Simulation summary

1. CoCp(CO)2 adsorbed on bare Rh(111), associative (non-dissociative) adsorption at 1.01 nm⁻²: rev-vdW-DF2 (remark: at best metastable, as a reacted form is lower in r2SCAN+rVV10) shortest C-Rh bond length between adsorbate and surface 1.93 Å